DFT results

Compound  Space group  Case  experiment  Functional  Result
ordered Sr0.8Ca0.2O  I4/m  -  -  r²SCAN  ΔHf -3.00 eV per atom
CoHfS3 (cobalt hafnium sulfide)  P4/mmm  -  -  r2SCAN+rVV10  cell volume per atom 15.6 A^3/atom
Co2Al2S5 (cobalt aluminum sulfide)  I-4m2  -  -  r2SCAN+rVV10  calculated min. direct gap 0.44 eV
Cu4O  P63/mmc  -  -  r²SCAN  calculated density 8.36 g cm⁻³; energy relative to competing phases 215 meV atom⁻¹; energy of cohesion 3.78 eV per atom; DOS at EF 0.45 per eV per atom
C2 O6 Rb1 Sc1  C2/c  -  -  r²SCAN  calculated density 3.12 g cm⁻³; energy relative to competing phases 11 meV atom⁻¹; energy of cohesion 5.94 eV per atom
Mo3B  Cmcm  (130) surface  -  r²SCAN  work function Φ 4.63 eV
Zn2GaMoO5 (zinc gallium molybdenum oxide)  R3m  -  -  r2SCAN+U  max. atomic moment 1.80 μB; magnetisation μ0M 0.00 T; FM stabilisation energy against the most favourable competing order -31 meV per magnetic atom
Ni2PtF6 (nickel platinum fluoride)  P4_2/mnm  -  -  HSE06  average altermagnetic spin splitting (HSE06) 0.053 eV
Bi2O3 (bismuth oxide)  C2/c  -  Bi2O3 (P21/c): cohesive energy 1735.6 kJ/mol (298 K, enthalpy of atomisation at 298.15 K); Bi2O3 (bismite, P21/c): density 9200 kg/m³ (298 K)  r²SCAN  calculated density 9.15 g cm⁻³; energy relative to competing phases 43 meV atom⁻¹; energy of cohesion 3.86 eV per atom
Zn2CoF6 (zinc cobalt fluoride)  P4_2/mnm  -  -  r2SCAN+U  cell volume per atom 11.6 A^3/atom
Cu6GeWS8  F-43m  -  -  r²SCAN  net spin moment 0.00 μB per atom
WRe4OsC3 (tungsten rhenium osmium carbide)  P-6m2  -  -  r²SCAN  net spin moment 0.00 μB per atom
Ba1 Nb1 O6 Ru1 Sr1  P6_3/mmc  -  -  PBEsol+DMFT at 600 K  DMFT magnetic-ion character of the band-edge states (lesser of the two edge values, 0 if there is no gap or a broad band defines it) 0.00 %
O4 Si1 Ta1  P3  -  -  PET-MAD, harmonic, on a structure that the potential relaxed and DFT didn't  lowest Γ-point optical phonon frequency from a machine-learned potential (negative if imaginary) -30 cm^-1; ω_max(Γ) (MLIP, no LO-TO splitting) 1241 cm^-1; minimum phonon frequency over cell-doubling q-points with a machine-learned interatomic potential (negative values denote imaginary frequencies) -30 cm^-1; largest imaginary phonon frequency from a machine-learning potential (given as negative, 0 if none) -30 cm^-1; highest phonon wavenumber calculated with a machine-learning force field 1241 cm^-1
LiCuTe (lithium copper telluride)  F-43m  -  -  HSE06  calculated min. direct gap 2.14 eV; calculated Eg (with SOC) 1.75 eV
Fe1 Ga1 Mg2 Mo2 O8  Pmma  -  -  r2SCAN+U  max. atomic moment 3.77 μB; magnetisation μ0M 0.00 T; FM stabilisation energy against the most favourable competing order -174.8 meV per magnetic atom
IrV2O6 (iridium vanadium oxide)  P4_2/mnm  -  -  r²SCAN  net spin moment 0.11 μB per atom
As2S5  Fdd2  -  -  diffusion Monte Carlo on cohesion (with LDA's fixed nodes, against r2SCAN+rVV10)  DMC correction to the cohesive energy -0.13 eV per atom
CuSnCl3 (copper tin chloride)  R-3c  (10-11) slab  -  r2SCAN+rVV10  surface energy γ 0.19 J/m2
Li4TlInBi2 intermetallic  P-3m1  -  -  r2SCAN+rVV10  net spin moment 0.00 μB per atom
Fe5CoP3 (iron cobalt phosphide)  Amm2  -  -  r²SCAN  ΔHf -0.35 eV per atom
MgVO2  Pmmn  -  -  r2SCAN+U  calculated density 4.59 g cm⁻³; energy relative to competing phases 5 meV atom⁻¹
YMgAuO3 (yttrium magnesium gold oxide)  P2_1/c  -  -  r²SCAN  ΔHf -2.51 eV per atom
Nb1 O5 P1  P4_2  -  -  r²SCAN  net spin moment 0.00 μB per atom
Co2IrB (cobalt iridium boride)  Cmcm  -  -  r²SCAN  ΔHf -0.12 eV per atom
ZrV2O5 (zirconium vanadium oxide)  Pmc2_1  -  -  r2SCAN+U  net spin moment 0.00 μB per atom
CoScVS4 (cobalt scandium vanadium sulfide)  C2/m  -  -  r2SCAN+rVV10  net spin moment 0.00 μB per atom
B-site ordered inverse spinel NiFe2O4  P4_122  -  NiFe2O4 (Fd-3m): shear modulus 73.4 GPa (polycrystal, 298 K), Young's modulus 180 GPa  r2SCAN+U  shear modulus G 75 GPa; Young's modulus of elasticity 201 GPa
Ge1 Mg1 Mn3 Se2  P4/nmm  -  -  r²SCAN  ΔHf -0.68 eV per atom
RbAgFeF6 (rubidium silver iron fluoride)  Imma  -  -  r2SCAN+U  ΔHf -2.31 eV per atom
Al11 In6 Mn3 O36 Sc4  P321  -  -  r²SCAN  magnetization allowing for noncollinear spins 0.00 T; stabilization energy of the lowest collinear or noncollinear state relative to the ferromagnet 193 meV per magnetic atom
Ga2CrO5 (gallium chromium oxide)  C2/m  -  -  r2SCAN+U  calculated density 5.71 g cm⁻³; energy relative to competing phases 62 meV atom⁻¹; DOS at EF 0.16 per eV per atom